{"compound": "CaCo2Ru4Sb7Ta3TiV2", "space_group": "P1, triclinic", "method": "r2SCAN", "maximum atomic magnetic moment μ_max [μ_B]": 1.14, "net magnetization [T]": 0.00}
{"compound": "CrFe2N5W2", "space_group": "R3m, rhombohedral", "method": "r2SCAN", "maximum atomic magnetic moment μ_max [μ_B]": 3.42, "net magnetization [T]": 0.36, "E(lowest non-FM order) − E(FM) [meV per magnetic atom]": -27}
{"compound": "YTa2O6", "space_group": "Pmc21", "method": "r2SCAN", "remark": "the magnetic order is undecided", "maximum atomic magnetic moment μ_max [μ_B]": 0.15, "net magnetization [T]": 0.00, "absolute value of the spin polarization at E_F [%]": 0.00, "E(lowest non-FM order) − E(FM) [meV per magnetic atom]": -1}
{"compound": "Co4Mn19S14", "space_group": "Amm2, orthorhombic", "method": "r2SCAN", "maximum atomic magnetic moment μ_max [μ_B]": 4.22, "net magnetization [T]": 0.36, "absolute value of the spin polarization at E_F [%]": 82, "E(lowest non-FM order) − E(FM) [meV per magnetic atom]": -127}
{"compound": "Co4FeNi", "space_group": "P4/mmm, tetragonal", "method": "r2SCAN", "maximum atomic magnetic moment μ_max [μ_B]": 3.05, "net magnetization [T]": 1.94, "absolute value of the spin polarization at E_F [%]": 46, "E(lowest non-FM order) − E(FM) [meV per magnetic atom]": 56}
{"compound": "LiYVWO6", "space_group": "P21", "method": "r2SCAN+U", "maximum atomic magnetic moment μ_max [μ_B]": 2.06, "net magnetization [T]": 0.00, "E(lowest non-FM order) − E(FM) [meV per magnetic atom]": -6}
{"compound": "Fe3GeMg2N8Si2", "space_group": "P1, triclinic", "method": "r2SCAN", "maximum atomic magnetic moment μ_max [μ_B]": 3.40, "net magnetization [T]": 0.26, "absolute value of the spin polarization at E_F [%]": 100, "E(lowest non-FM order) − E(FM) [meV per magnetic atom]": -233}
{"compound": "MnNbO6Ta", "space_group": "P21212, orthorhombic", "method": "r2SCAN+U", "maximum atomic magnetic moment μ_max [μ_B]": 4.22, "net magnetization [T]": 0.00, "E(lowest non-FM order) − E(FM) [meV per magnetic atom]": -2}
{"compound": "Co2Gd", "space_group": "Fd-3m, cubic", "observed": "saturation magnetisation = 0.65 T (293 K)", "method": "r2SCAN", "maximum atomic magnetic moment μ_max [μ_B]": 7.41, "net magnetization [T]": 1.27, "absolute value of the spin polarization at E_F [%]": 77, "E(lowest non-FM order) − E(FM) [meV per magnetic atom]": -119}
{"compound": "Cu5Ga2NiS8", "space_group": "P-42m, tetragonal", "method": "r2SCAN", "remark": "the magnetic order is undecided", "maximum atomic magnetic moment μ_max [μ_B]": 1.04, "net magnetization [T]": 0.05, "absolute value of the spin polarization at E_F [%]": 43, "E(lowest non-FM order) − E(FM) [meV per magnetic atom]": 4}
{"compound": "MnNi2S3", "space_group": "R3m, rhombohedral", "method": "r2SCAN", "maximum atomic magnetic moment μ_max [μ_B]": 4.16, "net magnetization [T]": 0.00, "E(lowest non-FM order) − E(FM) [meV per magnetic atom]": -64}
{"compound": "Mn3PtO6", "space_group": "Cmmm", "method": "r2SCAN+U", "maximum atomic magnetic moment μ_max [μ_B]": 4.23, "net magnetization [T]": 1.22, "absolute value of the spin polarization at E_F [%]": 68, "E(lowest non-FM order) − E(FM) [meV per magnetic atom]": 27}
{"compound": "LiNi3", "space_group": "Pm-3m, cubic", "method": "r2SCAN", "maximum atomic magnetic moment μ_max [μ_B]": 0.62, "net magnetization [T]": 0.45, "absolute value of the spin polarization at E_F [%]": 63, "E(lowest non-FM order) − E(FM) [meV per magnetic atom]": 48}
{"compound": "MnFe2Co", "space_group": "F-43m", "method": "r2SCAN", "maximum atomic magnetic moment μ_max [μ_B]": 3.30, "net magnetization [T]": 2.55, "absolute value of the spin polarization at E_F [%]": 74, "E(lowest non-FM order) − E(FM) [meV per magnetic atom]": 92}
{"compound": "AsCoK", "space_group": "P4/nmm, tetragonal", "method": "r2SCAN", "maximum atomic magnetic moment μ_max [μ_B]": 0.94, "net magnetization [T]": 0.00, "absolute value of the spin polarization at E_F [%]": 0.00, "E(lowest non-FM order) − E(FM) [meV per magnetic atom]": -20}
{"compound": "Ni2Pd3", "space_group": "C2/m, monoclinic", "method": "r2SCAN", "maximum atomic magnetic moment μ_max [μ_B]": 1.05, "net magnetization [T]": 0.48, "absolute value of the spin polarization at E_F [%]": 72, "E(lowest non-FM order) − E(FM) [meV per magnetic atom]": 47}